DFT results

clean RuAl(110), surface Ru atom (bonded to 6 Al and 4 Ru, and to Br of the adsorbate; 0.1 Å above the adsorbate-free surface's top heavy atom; one of 5 alike) beside reacted TiBr4 (split into Br3Ti (on Al and Ru) and Br (on Ru)), θ = 1.00 nm⁻²
functional: PBEsol ΔSCF on r²SCAN+rVV10 geometries
remark: its lab check passed, but had no case like this; its calibration, in a metal, may not carry over; other products may be lower
Ru 3d5/2 BE (vs. E<sub>F</sub>, one-point calibration to experiment): 278.73 eV

Ru(0001)-(2×2) with 0.25 ML of O in hcp sites, surface Ru atom (bonded to 9 Ru, and to Cl of the adsorbate; 1.2 Å below the adsorbate-free surface's top heavy atom) beside intact adsorbed SiH3Cl, θ = 0.99 nm⁻²
functional: PBEsol ΔSCF on r²SCAN+rVV10 geometries
remark: its lab check passed, but had no case like this; at best metastable, as a reacted form is lower
Ru 3d5/2 BE (vs. E<sub>F</sub>, one-point calibration to experiment): 279.66 eV
ΔBE(Ru 3d5/2) vs. the substrate peak: -0.34 eV